With r2SCAN, we obtain for Co on Ti's site in rutile TiO2 in P42/mnm a m_loc(Co), q = -2, PAW-sphere projection of 2.62 μB and a m_loc(Co), q = -3, PAW-sphere projection of 2.10 μB.